PET-MAD-S 1.6 (machine-learned potential) gives In2GaAsPSb [Cm] (+2.25% shear strain between [100] and [010]) an energy relative to the unstrained structure of 0.912 meV/atom and a shear stress of 0.486 GPa. DFT-HSE06 predicts that Sn2SiGe5 [Cm] (+3% biaxial strain in the (001) plane, other dimensions held) has an energy relative to the unstrained structure of 22.78 meV/atom and a mean in-plane stress (negative in compression) of 4.186 GPa. PET-OMAD-S+D3(BJ) (machine-learned potential) gives Mg2Zn3O5 [I4/mmm] (+1% biaxial strain in the (001) plane) an energy relative to the unstrained structure of 1.759 meV/atom and a mean in-plane stress (negative in compression) of 2.914 GPa. optPBE-vdW predicts that HfZr2TiO8 [P-42m] (-0.5% biaxial strain in the (100) plane) has an energy relative to the unstrained structure of 0.767 meV/atom and a mean in-plane stress (negative in compression) of -2.047 GPa. r2SCAN+rVV10 predicts that W2OF8 [C2/m] (+3.6% biaxial strain in the (001) plane, other dimensions held) has an energy relative to the unstrained structure of 2.768 meV/atom and a mean in-plane stress (negative in compression) of 0.709 GPa. DFT-PBEsol gives GaAlP2 [R3m] (+1.5% biaxial strain in the (0001) plane, other dimensions held) an energy relative to the unstrained structure of 5.816 meV/atom and a mean in-plane stress (negative in compression) of 2.994 GPa. r2SCAN+SOC gives MgLu2GeO6 [R3] (+1.2% biaxial strain in the (0001) plane) an energy relative to the unstrained structure of 3.918 meV/atom and a mean in-plane stress (negative in compression) of 4.670 GPa. DFT-r2SCAN predicts that w-BN [P63mc] (+2.4% uniaxial strain along [11-20]) has an energy relative to the unstrained structure of 9.332 meV/atom and a uniaxial stress (tension positive) of 21.20 GPa. DFT-PBEsol gives MgZn5Te6 [P3m1] (-1.6% biaxial strain in the (10-10) plane) an energy relative to the unstrained structure of 4.005 meV/atom and a mean in-plane stress (negative in compression) of -1.411 GPa. rev-vdW-DF2 gives 4H-tin disulfide [P6_3mc] (-1.2% uniaxial strain along [11-20]) an energy relative to the unstrained structure of 1.240 meV/atom and a uniaxial stress (tension positive) of -1.373 GPa. DFT (LDA) gives LiNbO3-type zinc metatitanate [R3c] (+1.5% biaxial strain in the (0001) plane) an energy relative to the unstrained structure of 5.239 meV/atom and a mean in-plane stress (negative in compression) of 5.874 GPa. DFT-r2SCAN predicts that zincblende SiGe (+0.5% biaxial strain in the (111) plane) has an energy relative to the unstrained structure of 0.616 meV/atom and a mean in-plane stress (negative in compression) of 1.031 GPa.